Simulation summary

LAK ΔSCF on r2SCAN geometries run on amorphous In-Ga-Zn-O (In:Ga:Zn = 4:1:1), O atom (neighbours Zn at 1.93 Å (which has 4 O), Zn at 1.95 Å (5 O), In at 2.08 Å (5 O); 2.64 Å from the defect) at interstitial H (charge -1; as H on metal; nearest metals In at 1.8 Å, In at 1.9 Å, Zn at 3.1 Å, In at 3.3 Å and Ga at 3.3 Å) (remark: not checked against measurements; a learned potential made the glass; usually not the lowest form at this charge; without the cell's charged background, about 0.2 eV higher per unit of positive charge) finished: O 1s binding energy relative to the average for oxygen in the defect-free film = -1.07 eV
RPBE ΔSCF on r2SCAN+rVV10 geometries run on clean NiAl(110), O atom (bonded to C, and to Al of the surface) of intact adsorbed COS, areal coverage of 1.08 per square nanometer (remark: not checked against measurements; at best metastable, as a reacted form is lower) finished: chemical shift of the oxygen 1s binding energy relative to oxygen bonded to carbon in COS vapour, corrected by adding the work function of the adsorbate-free surface = -4.88 eV
LAK ΔSCF on r2SCAN geometries run on amorphous InGaZnO4 (cooled at 270 K/ps), O atom (neighbours Zn at 1.87 Å (which has 3 O), Ga at 1.94 Å (5 O), In at 2.18 Å (6 O), Ga at 2.20 Å (5 O); 2.79 Å from the defect) at an O vacancy (charge +2; the missing O was bonded to 1 Ga and 2 Zn; nearest metals Zn at 2.2 Å, Zn at 2.4 Å, Ga at 2.5 Å, Ga at 2.7 Å and Ga at 2.7 Å) (remark: not checked against measurements; a learned potential made the glass; includes a lasting rearrangement of the glass; without the cell's charged background, about 0.2 eV higher per unit of positive charge) finished: O 1s binding energy relative to the average for oxygen in the defect-free film = 0.47 eV
HSE06 ΔSCF on r2SCAN geometries run on amorphous In-Ga mixed oxide with a molar In-to-Ga ratio of 1:5, O atom (neighbours Ga at 1.84 Å (which has 4 O), Ga at 1.88 Å (3 O), In at 2.14 Å (5 O); 2.81 Å from the defect) at interstitial H (charge -1; as H on metal; nearest metals Ga at 1.5 Å, Ga at 2.8 Å, Ga at 3.1 Å, Ga at 3.3 Å and In at 3.4 Å) (remark: not checked against measurements; a learned potential made the glass; usually not the lowest form at this charge; without the cell's charged background, about 0.2 eV higher per unit of positive charge) finished: O 1s binding energy relative to the average for oxygen in the defect-free film = -0.11 eV
LAK ΔSCF on r2SCAN geometries run on amorphous In-Ga-Zn-O (In:Ga:Zn = 1:3:2), O atom (neighbours Ga at 1.83 Å (which has 4 O), Zn at 1.95 Å (4 O), Zn at 1.95 Å (4 O)), sample 5, generated by quenching, no defect introduced (remark: not checked against measurements; a learned potential made the glass) finished: O 1s binding energy relative to the average for oxygen in the defect-free film = -0.33 eV
PBEsol ΔSCF on r2SCAN geometries run on amorphous HfO2/amorphous SiO2 stack sandwiched between TiN(001) electrodes with 1.7 additional oxygen atoms/nm², O atom (bonded to 2 Hf at 1.97 Å with an angle of 157°; 3.2 Å from the defect's centre; 4.5 Å into the amorphous HfO2 from the electrode's outer plane) at Al on Hf's site (2.4 Å into the amorphous HfO2 from the electrode's outer plane) in a stack (remark: atoms' shifts narrowly missed their lab check; one small model of the interface; includes a wider rearrangement of the stack; the shift's zero is unsure by a few tenths of an eV) finished: O 1s binding energy minus its average over sites 3 to 5.5 Å from the metal in amorphous HfO2 without the defect = -1.09 eV, frozen-orbital (initial-state) contribution to the O 1s BE shift relative to the mean line of defect-free amorphous HfO2 at 3–5.5 Å from the metal = -1.04 eV, screening part of the O 1s XPS chemical shift, measured from the mean line position 3–5.5 Å away from the metal in amorphous HfO2 with the defect absent = -0.05 eV
LAK ΔSCF on r2SCAN geometries run on Ti3AlC(001)/amorphous HfO2/Ti3AlC(001), O atom (bonded to 3 Hf at 2.13 to 2.25 Å and 1 Ti at 2.31 Å; 2.4 Å into the amorphous HfO2 from the electrode's outer plane) in a stack (remark: atoms' shifts narrowly missed their lab check; one small model of the interface; the stack's own moments are left out; the shift's zero is unsure by a few tenths of an eV) finished: O 1s binding energy shift relative to the average in amorphous HfO2 at 3 to 5.5 Å from the metal = -0.11 eV
r2SCAN ΔSCF run on HfZrO4 (Pc), vacancy of Zr next to interstitial H, polar orthorhombic phase, Hf and Zr in alternate (001) planes, charge -1, atom: O with 1 O at 1.49 Å, 1 Zr at 2.14 Å and 2 Hf at 2.22 to 2.80 Å, 2.1 Å from the defect (remark: such values missed their lab check) finished: ΔEB(O 1s) relative to the same site in the perfect lattice = 2.01 eV, O 1s core-level binding energy shift relative to the average over O sites in the perfect crystal = 1.79 eV, initial-state contribution to the O 1s core-level shift relative to the same site in the perfect crystal = 1.90 eV, ΔEB(O 1s) due to final-state effects (vs. the same site in the pristine host) = 0.11 eV
r2SCAN ΔSCF run on amorphous In-Ga-Zn oxide (In:Ga:Zn = 5:1:6), O atom (neighbours Zn at 1.96 Å (which has 4 O), Zn at 1.99 Å (5 O), Zn at 2.07 Å (4 O), In at 2.18 Å (5 O)), defect-free, quenched sample 4 (remark: not checked against measurements; a learned potential made the glass) finished: O 1s binding energy relative to the average for oxygen in the defect-free film = -0.03 eV
r2SCAN ΔSCF run on amorphous In-Ga-Zn-O (In:Ga:Zn = 3:1:2), O atom (of a hydroxyl; neighbours In at 2.21 Å (which has 5 O), In at 2.26 Å (6 O), In at 2.37 Å (6 O); H at 0.966 Å; 0.97 Å from the defect) at interstitial H (charge +1; as a hydroxyl; nearest metals Ga at 2.7 Å, In at 2.8 Å, In at 2.8 Å, In at 2.8 Å and Zn at 2.9 Å) (remark: a learned potential made the glass; includes a lasting rearrangement of the glass; without the cell's charged background, about 0.2 eV higher per unit of positive charge) finished: O 1s binding energy relative to the average for oxygen in the defect-free film = 1.99 eV
r2SCAN ΔSCF run on amorphous In-Zn mixed oxide with a molar In-to-Zn ratio of 2:1, O atom (neighbours Zn at 1.98 Å (which has 3 O), Zn at 2.09 Å (5 O), In at 2.20 Å (6 O), In at 2.23 Å (5 O); 2.45 Å from the defect) at an O vacancy (charge 0; the missing O was bonded to 3 In and 1 Zn; nearest metals In at 1.7 Å, Zn at 1.8 Å, In at 2.2 Å, In at 3.0 Å and In at 3.3 Å) (remark: not checked against measurements; a learned potential made the glass; it may ionize in a larger cell) finished: O 1s binding energy relative to the average for oxygen in the defect-free film = -0.15 eV
HSE06 ΔSCF run on interface model of orthorhombic HfO2(100) on a-Al2O3, O atom (bonded to 3 Hf at 2.03 to 2.16 Å; 5.8 Å into the orthorhombic HfO2 from the interface) in a stack (remark: atoms' shifts narrowly missed their lab check; one small model of the interface) finished: O 1s binding energy shift with respect to the average peak position within the orthorhombic HfO2 = -0.20 eV
HSE06 ΔSCF on r2SCAN+rVV10 geometries run on hydroxylated MgO(111), with 13.1 bridging OH per nm², O atom (in CH3O3S; bonded to S; accepting an H bond from O; one of 2 alike) of the adsorbed product of the step OH* + MeSO3H → O3SMe* + H2O, coverage 1.09 per nm² (remark: not checked against measurements; the product may have lower forms) finished: O 1s binding energy shift relative to O bonded to S in gas-phase methanesulfonic acid = -3.28 eV
PBEsol ΔSCF on r2SCAN geometries run on bixbyite In2O3 (Ia-3), vacancy of O, charge +2, atom: O with 4 In at 2.13 to 2.33 Å, 2.6 Å from the defect (remark: such values missed their lab check) finished: O 1s core-level shift (CLS) referenced to the ideal bulk crystal = 1.07 eV
HSE06 ΔSCF on r2SCAN geometries run on amorphous Ga2O3, O atom (neighbours Ga at 1.86 Å (which has 4 O), Ga at 1.87 Å (5 O), Ga at 1.93 Å (5 O)), defect-free, quenched sample 4 (remark: not checked against measurements; a learned potential made the glass) finished: O 1s binding energy relative to the average for oxygen in the defect-free film = 0.12 eV
PBEsol ΔSCF on r2SCAN+rVV10 geometries run on a-Al2O3 functionalized with OH at 7.2 groups/nm², O atom (bonded to H and C, and to Al of the surface) of intact adsorbed BuOH, areal coverage of 0.90 per square nanometer (remark: not checked against measurements; one small patch, and a learned potential made the glass; the surface is metastable, as it has a lower form) finished: core-level O 1s binding-energy shift (relative to O bonded to H and C in gaseous BuOH) = 0.74 eV
r2SCAN ΔSCF run on monoclinic HfO2(010) between W(110) electrodes with 5.6 more O per nm², O atom (bonded to 3 Hf at 2.04 to 2.12 Å; 2.8 Å from the defect's centre; 4.5 Å into the monoclinic HfO2(010) from the electrode's outer plane) at Cl on O's site (2.1 Å into the monoclinic HfO2(010) from the electrode's outer plane) in a stack (remark: atoms' shifts narrowly missed their lab check; one small model of the interface; includes a wider rearrangement of the stack; atoms move off their sites) finished: O 1s core-level shift (CLS) referenced to the same atom in the defect-free cell = -0.73 eV
r2SCAN ΔSCF on r2SCAN+rVV10 geometries run on a-SiO2 functionalized with OH at 4.1 groups/nm², O atom (in C8H11O2Si; bonded to C and Si; accepting an H bond from O) of the adsorbed product of the step O-H* + SiPh(OMe)3 → O-SiPh(OMe)2* + MeOH, areal coverage of 0.69 per square nanometer (remark: not checked against measurements; one small patch, and a learned potential made the glass; the surface is metastable, as it has a lower form; the product may have lower forms) finished: core-level O 1s binding-energy shift (relative to O bonded to C and Si in gaseous SiPh(OMe)3) = 0.58 eV, initial-state part of the O 1s shift (relative to O bonded to C and Si in gaseous SiPh(OMe)3) = 1.29 eV, final-state (screening) part of the O 1s shift (relative to O bonded to C and Si in gaseous SiPh(OMe)3) = -0.71 eV
r2SCAN ΔSCF run on amorphous In-Ga-Zn-O (In:Ga:Zn = 2:1:3), O atom (neighbours Zn at 1.89 Å (which has 5 O), Ga at 1.92 Å (4 O), Zn at 1.97 Å (4 O), In at 2.45 Å (6 O); 3.93 Å from the defect) at an O vacancy (charge +2; the missing O was bonded to 2 In, 1 Ga and 1 Zn; nearest metals In at 2.2 Å, Ga at 2.3 Å, In at 2.3 Å, Zn at 2.9 Å and Zn at 3.4 Å) (remark: not checked against measurements; a learned potential made the glass; includes a lasting rearrangement of the glass; without the cell's charged background, about 0.2 eV higher per unit of positive charge) finished: O 1s binding energy relative to the average for oxygen in the defect-free film = 0.20 eV
LAK ΔSCF on r2SCAN geometries run on m-phase ZrO2(010) film between TiN(001) contacts with 5.5 added oxygen atoms per square nanometer, O atom (bonded to 2 Ti at 1.99 to 2.14 Å and 2 Zr at 2.17 to 2.23 Å; 1.8 Å into the monoclinic ZrO2(010) from the electrode's outer plane) in a stack (remark: atoms' shifts narrowly missed their lab check; one small model of the interface; the shift's zero is unsure by a few tenths of an eV) finished: O 1s binding energy shift relative to the average in monoclinic ZrO2(010) at 3 to 5.5 Å from the metal = -0.32 eV
r2SCAN ΔSCF on r2SCAN+rVV10 geometries run on Mo(110)-(2×1)-O (θ = 1/2, 3-fold hollow sites), O atom (bonded to C, and to 2 Mo of the surface; O-C 1.19 Å, O-surface Mo 2.40 to 2.56 Å) of intact adsorbed Mo(CO)6, areal coverage of 0.89 per square nanometer (remark: not checked against measurements; at best metastable, as a reacted form is lower) finished: core-level shift (CLS) of O 1s, after addition of the surface's pre-adsorption work function, with respect to O bound to C in the free hexacarbonylmolybdenum(0) molecule = -2.02 eV, initial-state part of the O 1s shift (relative to O bonded to C in gaseous hexacarbonylmolybdenum, after adding the adsorbate-free surface's work function) = 0.41 eV, final-state (screening) part of the O 1s shift (relative to O bonded to C in gaseous hexacarbonylmolybdenum, after adding the adsorbate-free surface's work function) = -2.43 eV
r2SCAN ΔSCF on r2SCAN+rVV10 geometries run on adsorbate-free Ir(111), O atom (bonded to H and C) of intact adsorbed EtCOOH, areal coverage of 0.98 per square nanometer (remark: not checked against measurements) finished: core-level O 1s binding-energy shift (relative to O bonded to H and C in gaseous EtCOOH, after adding the adsorbate-free surface's work function) = -1.35 eV, initial-state part of the O 1s shift (relative to O bonded to H and C in gaseous EtCOOH, after adding the adsorbate-free surface's work function) = 1.58 eV, final-state (screening) part of the O 1s shift (relative to O bonded to H and C in gaseous EtCOOH, after adding the adsorbate-free surface's work function) = -2.93 eV
HSE06 ΔSCF run on amorphous HfO2 on an amorphous In2O3 substrate, O atom (bonded to 2 In at 2.09 to 2.10 Å and 1 Hf at 2.16 Å; 4.0 Å from the defect's centre; 1.4 Å into the amorphous In2O3 from the interface) at an O vacancy with added 2 F (charge 0; 0.8 Å into the amorphous In2O3 from the interface) in a stack (remark: atoms' shifts narrowly missed their lab check; one small model of the interface) finished: O 1s core-level shift with respect to the mean binding energy in the interior of a-In2O3 without the defect = -0.04 eV
PBEsol ΔSCF on HSE06 geometries run on Al2O3 on (110)-oriented In0.5Ga0.5As, O atom (bonded to 2 Al at 1.76 to 1.89 Å and 1 Ga at 2.05 Å; 1.0 Å into the amorphous Al2O3 from the interface) in a stack (remark: atoms' shifts narrowly missed their lab check; one small model of the interface; the alloy is an ordered stand-in) finished: O 1s core-electron binding energy shift (ΔCEBE), with the a-Al2O3 interior average set to zero = -1.32 eV, initial-state ΔBE(O 1s) vs. mean line in the a-Al2O3 interior = -0.23 eV, total minus initial-state O 1s core-level shift (both relative to the mean line inside the amorphous Al2O3) = -1.09 eV
HSE06 ΔSCF on r2SCAN+rVV10 geometries run on bare monoclinic HfO2(-111), O atom (in HO2; bonded to H and O, and to Hf of the surface) of reacted H2O2 (split into HO2 (on Hf) and H (on O)), coverage 0.76 per nm² (remark: not checked against measurements; other products may be lower; less sure, as electrons probably drifted into a level that the hole pulls down) finished: chemical shift ΔEb of the O 1s photoelectron line, referred to O attached to H and a second O in gas-phase H2O2 = -2.04 eV
r2SCAN ΔSCF run on amorphous In-Ga mixed oxide with a molar In-to-Ga ratio of 1:2, O atom (of a hydroxyl; neighbours Ga at 1.92 Å (which has 5 O), Ga at 2.04 Å (5 O); H at 0.973 Å; 0.97 Å from the defect) at interstitial H (charge +1; as a hydroxyl; nearest metals Ga at 2.4 Å, Ga at 2.4 Å, Ga at 2.7 Å, Ga at 2.8 Å and Ga at 3.0 Å) (remark: a learned potential made the glass; includes a lasting rearrangement of the glass; without the cell's charged background, about 0.2 eV higher per unit of positive charge) finished: O 1s binding energy relative to the average for oxygen in the defect-free film = 0.98 eV
r2SCAN ΔSCF on HSE06 geometries run on amorphous HfO2 on an amorphous In3GaZn2O8 substrate, O atom (bonded to 3 Hf at 2.04 to 2.16 Å; 6.0 Å into the amorphous HfO2 from the interface) in a stack (remark: atoms' shifts narrowly missed their lab check; one small model of the interface; includes this model's interface dipole) finished: O 1s core-electron binding energy shift (ΔCEBE), with the a-In3GaZn2O8 interior average set to zero = -0.51 eV
LAK ΔSCF on r2SCAN geometries run on amorphous In-Ga-Zn oxide (In:Ga:Zn = 5:1:3), O atom (neighbours In at 2.07 Å (which has 5 O), In at 2.12 Å (6 O), In at 2.23 Å (5 O), In at 2.28 Å (5 O); 2.43 Å from the defect) at an O vacancy (charge +2; the missing O was bonded to 3 In; nearest metals In at 2.1 Å, In at 2.4 Å, In at 2.5 Å, Ga at 3.1 Å and Zn at 3.5 Å) (remark: not checked against measurements; a learned potential made the glass; without the cell's charged background, about 0.2 eV higher per unit of positive charge) finished: O 1s binding energy relative to the average for oxygen in the defect-free film = 0.28 eV
r2SCAN ΔSCF on HSE06 geometries run on HfO2/SiO2 on a (001)-oriented silicon substrate, O atom (bonded to 2 Si at 1.60 to 1.73 Å with an angle of 159°; 3.3 Å from the defect's centre; at the Si/SiO2 interface at the channel's upper face) at interstitial H (charge -1; 0.4 Å into the Si from the Si/SiO2 interface at the channel's upper face) in a stack (remark: atoms' shifts narrowly missed their lab check; one small model of the interface) finished: O 1s core-level shift (CLS) referenced to the same atom in the defect-free cell = -1.30 eV
r2SCAN ΔSCF run on TaN(001)/a-Al2O3/TaN(001) stack with 4.8 extra O atoms per nm², O atom (bonded to 2 Al at 1.72 to 1.74 Å with an angle of 123°; 4.3 Å into the amorphous Al2O3 from the electrode's outer plane) in a stack (remark: atoms' shifts narrowly missed their lab check; one small model of the interface; the stack has a lower, rebuilt form; the shift's zero is unsure by a few tenths of an eV) finished: O 1s binding energy shift relative to the average in amorphous Al2O3 at 3 to 5.5 Å from the metal = -1.25 eV
LAK ΔSCF on r2SCAN geometries run on amorphous In-Zn mixed oxide with a molar In-to-Zn ratio of 1:2, O atom (neighbours Zn at 1.97 Å (which has 4 O), Zn at 1.98 Å (4 O), Zn at 2.00 Å (4 O), Zn at 2.02 Å (4 O)), sample 1, generated by quenching, no defect introduced (remark: not checked against measurements; a learned potential made the glass) finished: O 1s binding energy relative to the average for oxygen in the defect-free film = 0.48 eV
r2SCAN ΔSCF run on amorphous In-Ga-Zn oxide (In:Ga:Zn = 10:1:1), O atom (of a hydroxyl; neighbours Zn at 2.06 Å (which has 4 O), In at 2.24 Å (6 O), In at 2.30 Å (6 O); H at 0.972 Å; 0.97 Å from the defect) at interstitial H (charge -1; as a hydroxyl; nearest metals Zn at 2.5 Å, In at 2.6 Å, In at 2.7 Å, In at 3.4 Å and In at 3.6 Å) (remark: a learned potential made the glass; it may ionize in a larger cell; metals trap two of the electrons, and in HSE06 such forms are almost never as stable as charge +1; includes a lasting rearrangement of the glass; without the cell's charged background, about 0.2 eV higher per unit of positive charge) finished: O 1s binding energy relative to the average for oxygen in the defect-free film = 2.17 eV